We ran DFT-PBEsol on an In2 Pt3(0001) slab (P6₃/mmc, no. 194) (20.6 Å thick layer) and found that its mean distance to the nearest neighbour is 2.724 Å, its distance between the film's outermost nuclei is 18.51 Å and its shortest distance between two atoms is 2.683 Å.

We ran DFT-PBE on an ordered Cd₀.₄Zn₀.₆S(112̄0) slab (R3m, no. 160) (4.0 Å thick layer) and found that its mean distance to the nearest neighbour is 2.332 Å, its distance between the film's outermost nuclei is 2.582 Å and its shortest distance between two atoms is 2.262 Å.

When an Al2 Co1 Pt2(010) slab (Imm2, no. 44) (7.4 Å thick layer) is calculated with DFT-PBE, the mean distance to the nearest neighbour is 2.448 Å, the distance between the film's outermost nuclei is 6.001 Å and the shortest distance between two atoms is 2.382 Å.

When the (100) surface of HfO2 (P42/nmc) (3.6 Å film) is calculated with DFT-PBEsol, the mean distance to the nearest neighbour is 1.988 Å, the distance between the film's outermost nuclei is 1.897 Å and the shortest distance between two atoms is 1.988 Å.

When the (110) surface of Heusler MnCo2Si (Fm-3m) (7.9 Å film) is calculated with DFT-PBEsol, the mean distance to the nearest neighbour is 2.357 Å, the distance between the film's outermost nuclei is 6.127 Å and the shortest distance between two atoms is 2.296 Å.

We ran DFT-PBEsol on the (001) surface of SnS2 (Fd-3m) (7.8 Å film) and found that its mean distance to the nearest neighbour is 2.513 Å, its distance between the film's outermost nuclei is 5.643 Å and its shortest distance between two atoms is 2.463 Å.

When a sheet of InSbTeSe2 is calculated with DFT-PBEsol, the mean distance to the nearest neighbour is 2.785 Å, the height between the outermost atoms is 6.921 Å, the lattice constant a is 4.084 Å, the lattice constant b is 7.030 Å, the mean distance from Se to its 3 nearest neighbours is 2.829 Å and the mean distance from Te to its 3 nearest neighbours is 2.894 Å.

We ran DFT-PBE on an orthorhombic CrVO₄(110) slab (Cmcm, no. 63) (13.9 Å thick layer) and found that its mean distance to the nearest neighbour is 1.747 Å, its distance between the film's outermost nuclei is 12.22 Å and its shortest distance between two atoms is 1.669 Å.

We ran DFT-PBEsol on the (11-20) surface of InAl2As3 (P3m1) (4.1 Å film) and found that its mean distance to the nearest neighbour is 2.439 Å, its distance between the film's outermost nuclei is 2.847 Å and its shortest distance between two atoms is 2.401 Å.

When an Al2 As2 In3 Sb3(100) slab (Imm2, no. 44) (4.4 Å thick layer) is calculated with DFT-PBE, the mean distance to the nearest neighbour is 2.631 Å, the distance between the film's outermost nuclei is 3.277 Å and the shortest distance between two atoms is 2.415 Å.

When a two-dimensional crystal of Ge8 S2 Se1 Te5 is calculated with DFT-PBEsol, the mean distance to the nearest neighbour is 2.564 Å, the height between the outermost atoms is 3.103 Å, the lattice constant a is 8.091 Å, the lattice constant b is 8.357 Å, the mean distance from Se to its 3 nearest neighbours is 2.591 Å and the mean distance from Te to its 3 nearest neighbours is 2.795 Å.

We ran DFT-PBE on an Al2 As2 Ga1 Sb1(112̄0) slab (P3m1, no. 156) (8.4 Å thick layer) and found that its mean distance to the nearest neighbour is 2.505 Å, its distance between the film's outermost nuclei is 7.309 Å and its shortest distance between two atoms is 2.463 Å.